compound, system, method, remark, log10 of the uptake rate on Ru(0001) over that on chlorinated cristobalite (150 °C), log10 of the uptake rate on Ru(0001) over that on chlorinated cristobalite (250 °C), log10 of the uptake rate on Ru(0001) over that on chlorinated cristobalite (350 °C)
bare Ru(0001) versus α-cristobalite SiO2(101) with 4.9 Cl per nm², "initial uptake of tricarbonyl(trimethylenemethane)ruthenium after the inhibitor (dimethylamino)trimethylsilane (100 Pa; a layer with a one-molecule gap in each cell wherever it stays), precursor supplied at 10 Pa", transition-state theory on optB88-vdW//r²SCAN+rVV10 (no better than guessing on published processes), "r2SCAN+rVV10 missed its lab check on sticking probabilities; first steps on ideal surfaces, not a film's selectivity; this approach missed its lab check on selectivity; uptake on Ru(0001) may be too high", 17.6, 14.8, 12.9